DFT results

When MnSn3O8 in Pmmm is calculated with r2SCAN+rVV10 (remark: the magnetic order is undecided), the magnetic moment is 0.25 Bohr magnetons per atom.
When Mo1 O8 V2 in P-3m1, No. 164 is calculated with r2SCAN+D4, the magnetic moment is 0.00 Bohr magnetons per atom.